According to PBE0@PBE, a (110) slab of CsKSnCl6 (F-43m) (d_slab = 14.9 Å) has an ionisation energy of 8.66 eV.

At the r2SCAN meta-GGA level, a 2D sheet of Mo2WSe3Te3 (remark: doubtful) shows an ionisation energy of 5.65 eV.